First-principles data

HSE12s run on Ag2TeO3 (P21/c), (001) face, 3.6-Å-thick slab finished: computed band gap = 3.30 eV
DFT-r2SCAN run on Cu4Ag3 (Cm) finished: density of states within about 0.2 eV of the Fermi level = 0.251 states/eV per atom